Calculations on the hcp nickel (10-10) surface with r²SCAN yield an electron work function of 4.7 eV. When Ni (phase not stated) is measured, the work function is 5.15 eV (clean surface in vacuum).